Simulation summary

the (11-20) ordered Cd<sub>0.5</sub>Hg<sub>0.5</sub>S surface (space group #160) (6.2 Å slab) was studied in SCAN, where its electron affinity equals 4.42 eV.

Within hybrid DFT (HSE06), the (001) surface of InI2 (space group Pnna) (11.0 Å film) is found to have an electron affinity of 3.67 eV.

A 2D form of AlBiSe was studied in WC, where its electron affinity equals 3.13 eV.

A sheet of Ge2STe (space group Pmc21) (4 layers) was studied in DFT (LDA) (remark: doubtful), where its electron affinity equals 3.82 eV.

Within DFT (LDA), a 2D form of BiRhBr<sub>6</sub> (space group #5) (layer number N = 1) is found to have an electron affinity of 4.99 eV.

the (100) Ba<sub>2</sub>MgBi<sub>2</sub> surface (space group #36) (5.0 Å slab) was studied in hybrid DFT (HSE06), where its electron affinity equals 1.62 eV.

Within hybrid DFT (HSE06), the (100) surface of SrCrMn2F8 (space group Cmmm) (10.5 Å film) (remark: not the ground state) is found to have an electron affinity of 2.79 eV.

the (110) Cu<sub>2</sub>SiS<sub>3</sub> surface (space group #36) (16.3 Å slab) was studied in r2SCAN+D4, where its electron affinity equals 3.85 eV.

Within r2SCAN+D3(BJ)-ATM, the (100) In<sub>3</sub>NSb<sub>2</sub> surface (space group #119) (6.3 Å slab) is found to have an electron affinity of 4.40 eV.

Within hybrid DFT (HSE06), the (001) surface of NaRhF6 (space group Fm-3m) (12.5 Å film) (remark: doubtful) is found to have an electron affinity of 8.10 eV.

Within SG4, the (010) surface of SnZrS3 (space group Pnma) (3.7 Å film) is found to have an electron affinity of 4.07 eV.

Within optB86b-vdW, a 2D form of SnSSe (space group #12) (2L) is found to have an electron affinity of 5.38 eV.

the (010) Cd<sub>3</sub>SeTe<sub>2</sub> surface (space group #9) (13.5 Å slab) was studied in hybrid DFT (HSE06), where its electron affinity equals 3.96 eV.

A neutral Se vacancy (site 3 of 3) in a sheet of HfSnSSe<sub>3</sub> (24-atom host supercell) was studied in DFT (PBEsol) (remark: doubtful), where its electron affinity equals 5.25 eV.

Within vdW-DF3-opt2, a slab model of the (100) surface of Ba<sub>2</sub>MgAsSb (slab thickness of about 10 Å, surface indexed in the ordered cell) is found to have an electron affinity of 3.09 eV.

A 2D form of InGaSe<sub>3</sub> (space group #11) (2L) was studied in HSE06+D3(BJ), where its electron affinity equals 4.64 eV.

Within HSE12s, the (110) Cs<sub>2</sub>LiFeCl<sub>6</sub> surface (space group #225) (7.1 Å slab) (remark: not the ground state) is found to have an electron affinity of 4.21 eV.

A (110)-oriented surface of anatase (titania) (4.0 Å slab) was studied in DFT (r2SCAN), where its electron affinity equals 4.04 eV. When TiO2 (anatase, I41/amd) is measured, the electron affinity is 3.9 eV.

the (010) CaBiO<sub>2</sub>Cl surface (space group #11) (4.1 Å slab) was studied in r2SCAN+D4+SOC, where its electron affinity equals 2.98 eV.

Within TASK, a 2D form of ordered InSe<sub>0.5</sub>S<sub>0.5</sub> (space group #31) (3L) is found to have an electron affinity of 3.92 eV.

the (010) ordered Mg<sub>0.2</sub>Cd<sub>0.8</sub>Se<sub>0.2</sub>Te<sub>0.8</sub> surface (space group #8) (4.5 Å slab) was studied in TM, where its electron affinity equals 3.33 eV.

Within HSEsol, the (100) Cs<sub>4</sub>TeHI surface (space group #107) (5.6 Å slab) is found to have an electron affinity of 0.71 eV.

Within DFT (LDA), the (010) MgY<sub>2</sub>Te<sub>4</sub> surface (space group #12) (10.6 Å slab) is found to have an electron affinity of 4.18 eV.

The (11-20) surface of Mg2STe (space group R3m) (6.4 Å film) was studied in WC, where its electron affinity equals 3.28 eV.